{"compound": "molybdenum diselenide (MoSe2)", "system": "2D sheet", "method": "LDA", "E_vac − E_VBM [eV]": 5.57}
{"compound": "Ga2TeSe", "system": "sheet, two layers, turned 180°, Te over a hollow", "method": "PBE+D3(BJ)", "remark": "doubtful", "E_vac − E_VBM [eV]": 5.44}
{"compound": "MoSSe", "system": "sheet, two layers, turned 180°, S over a hollow", "method": "HSE06", "remark": "doubtful", "E_vac − E_VBM [eV]": 4.91}
{"compound": "molybdenum ditelluride (MoTe2)", "system": "2D sheet, two layers, parallel, Te over a hollow", "method": "rev-vdW-DF2", "remark": "doubtful", "E_vac − E_VBM [eV]": 5.02}
{"compound": "InTe", "system": "sheet, two layers, turned 180°, Te over a hollow", "method": "LDA", "E_vac − E_VBM [eV]": 4.99}
{"compound": "tungsten disulfide (WS2)", "system": "2D sheet, two layers, turned 180°, S over S", "method": "PBEsol0", "E_vac − E_VBM [eV]": 6.29}
{"compound": "WSTe", "system": "sheet, two layers, turned 180°, S over W", "method": "r²SCAN+D3(BJ)", "remark": "doubtful", "E_vac − E_VBM [eV]": 3.10}
{"compound": "MnBi2Te4", "system": "2D sheet, two layers, parallel, Te over Bi", "method": "vdW-DF-cx", "E_vac − E_VBM [eV]": 4.55}
{"compound": "gallium(II) sulfide (GaS)", "system": "2D sheet", "method": "optB88-vdW", "E_vac − E_VBM [eV]": 6.28}
{"compound": "cadmium chloride (CdCl2)", "system": "2D sheet, two layers, turned 180°, Cl over a deeper Cl", "method": "PBE+D3", "E_vac − E_VBM [eV]": 8.01}
{"compound": "InGaSeTe", "system": "2D sheet, two layers, parallel, Se over a hollow", "method": "LDA", "remark": "doubtful", "E_vac − E_VBM [eV]": 4.80}
{"compound": "InGaTe2", "system": "2D sheet, two layers, turned 180°, Te over a hollow", "method": "r²SCAN+D3(BJ)", "remark": "doubtful", "E_vac − E_VBM [eV]": 4.97}
{"compound": "Ge2Sb2S5", "system": "2D sheet, two layers, turned 180°, S over a deeper S", "method": "r²SCAN+rVV10", "E_vac − E_VBM [eV]": 5.42}
{"compound": "MoS2", "system": "sheet", "method": "MS2", "E_vac − E_VBM [eV]": 6.06}
{"compound": "BiSbTe3", "system": "sheet, two layers, turned 180°, Te over a deeper Te", "method": "HSEsol", "remark": "doubtful", "E_vac − E_VBM [eV]": 5.15}
{"compound": "PtTe2", "system": "sheet", "method": "r²SCAN", "E_vac − E_VBM [eV]": 4.90}
{"compound": "InGaS2", "system": "2D sheet", "method": "PBE+D3(BJ)", "remark": "doubtful", "E_vac − E_VBM [eV]": 6.55}
{"compound": "In2SeS", "system": "2D sheet, two layers, turned 180°, S over In", "method": "BLYP+D3(BJ)", "remark": "doubtful", "E_vac − E_VBM [eV]": 5.41}
{"compound": "BiSbSeTe2", "system": "2D sheet, two layers, parallel, Te over Bi", "method": "LDA", "remark": "doubtful", "E_vac − E_VBM [eV]": 5.70}
{"compound": "CdInAlS4", "system": "2D sheet, two layers, turned 180°, S over S", "method": "PBE+D3(BJ)", "remark": "doubtful", "E_vac − E_VBM [eV]": 5.05}
{"compound": "ZrSeTe", "system": "2D sheet, two layers, parallel, Te over a hollow", "method": "PBE", "remark": "doubtful: the smearing may have much effect on the result", "E_vac − E_VBM [eV]": 5.27}
{"compound": "WSeTe", "system": "2D sheet, two layers, turned 180°, Te over Se", "method": "rev-vdW-DF2", "remark": "doubtful", "E_vac − E_VBM [eV]": 5.51}
{"compound": "GeBrI", "system": "2D sheet, two layers, parallel, I over Ge", "method": "PBE", "remark": "doubtful", "E_vac − E_VBM [eV]": 6.42}
{"compound": "ZrS2", "system": "sheet, two layers, parallel, S over Zr", "method": "LDA+SOC", "E_vac − E_VBM [eV]": 6.47}